Calculated properties

We ran DFT-PBE on YCo4P12 (Im-3, No. 204) and found that its maximum local spin moment is 0.000 μB. We ran DFT-PBE on Nb5Al2C3 (R-3m, No. 166) (remark: doubtful: it includes the strain energy of another functional's geometry) and found that its ΔE_f is -0.58 eV atom⁻¹.